1. monoclinic AlGaCs2H6 (C2/m): r2SCAN meta-GGA volume 20 Å3/atom
2. (NH4)2MoCl6 (I4/mmm): r²SCAN+rVV10 magnetic moment 0.0 μB/atom
3. orthorhombic SnPbSe2 (Pmn21): r²SCAN+rVV10 calculated E_gap 1.0 eV
4. orthorhombic rubidium peroxide (Rb2O2) (Immm): HSE06 hybrid DFT calculated Eg^dir 3.56 eV
5. NaYVO4 (P-421m): HSE06 hybrid DFT site magnetic moment (max.) 0.70 μB, saturation magnetisation μ_0M_s 0.00 T, ferromagnetic stabilization energy relative to the lowest competing magnetic order -43 meV per magnetic atom
6. tetragonal Cu2Y3 (P4/mbm): GGA-PBE volumetric mass density 5.54 g/cm3, decomposition energy (negative if stable) 52 meV/atom, cohesive energy 4.09 eV per atom, electronic density of states at the Fermi level N(EF) 1.48 per eV per atom
7. rhombohedral Al3CaBa2Si3 (R32): r2SCAN meta-GGA volumetric mass density 3.36 g/cm3, decomposition energy (negative if stable) 33 meV/atom, cohesive energy 3.87 eV per atom, electronic density of states at the Fermi level N(EF) 0.46 per eV per atom
8. trigonal HgB2O3F (P-3): r²SCAN+rVV10 B0 76 GPa
9. hexagonal Ir3Ta (P63/mmc): r2SCAN meta-GGA magnetic moment 0.0 μB/atom
10. orthorhombic NiZnCsF6 (Imma): r2SCAN meta-GGA site magnetic moment (max.) 0.84 μB, saturation magnetisation μ_0M_s 0.00 T, ferromagnetic stabilization energy relative to the lowest competing magnetic order -53 meV per magnetic atom
11. Ca2RhH5 (P4/nmm): an optimally tuned hybrid (PBE-based) tuned short-range exact-exchange admixture 20.7 %, Wannier function spread (tuning orbital) 2.45 Å²
12. Gd2Ru3Os2Ga9 (I4mm): r2SCAN meta-GGA magnetic moment 0.0 μB/atom
13. β-Hg3K2Ge2S8: GGA-PBE magnetic moment 0.0 μB/atom
14. tetragonal HgK2O2 (I4/mmm): HSE06 hybrid DFT calculated E_gap 3.4 eV
15. monoclinic lithium orthoantimonate (Li3SbO4) (C2/c): HSE06 hybrid DFT calculated Eg^dir 4.85 eV
16. monoclinic Ni2CuLi2O5 (Cm): r2SCAN meta-GGA magnetic moment 0.0 μB/atom
17. cubic Al2IrNa (Fm-3m): r2SCAN meta-GGA B0 128 GPa
18. hexagonal PtZrAs (P-62m), spin-restricted: r²SCAN+rVV10 formation energy per atom -1.0 eV per atom
19. orthorhombic mercury(I) monofluorophosphate (Hg2PO3F) (Ibam): r²SCAN+rVV10 volumetric mass density 6.85 g/cm3, decomposition energy (negative if stable) -14 meV/atom, cohesive energy 3.75 eV per atom
20. SrFe2O4 (Ama2): PBE+U magnetic moment 0.0 μB/atom
21. orthorhombic CuHfSi (Pnma): r2SCAN meta-GGA volumetric mass density 9.98 g/cm3, decomposition energy (negative if stable) -44 meV/atom, cohesive energy 5.61 eV per atom, electronic density of states at the Fermi level N(EF) 0.39 per eV per atom
22. Li2GeO3 (Aem2): GGA-PBE magnetic moment 0.0 μB/atom
23. CaNi5As3 (Cmcm): r2SCAN meta-GGA volumetric mass density 7.11 g/cm3, decomposition energy (negative if stable) -22 meV/atom, cohesive energy 4.31 eV per atom, electronic density of states at the Fermi level N(EF) 0.48 per eV per atom
24. tetragonal Hg1201 (Ba2CuHgO4) (P4/mmm): r2SCAN meta-GGA magnetic moment 0.0 μB/atom